Compound; Space group; Theory; Alloy formation enthalpy from the P4/nmm parent compounds CoNiP and CoCuP [meV atom⁻¹]
tetragonal Co2CuNiP2 (cobalt copper nickel phosphide); #115; RPA@r2SCAN; 7.813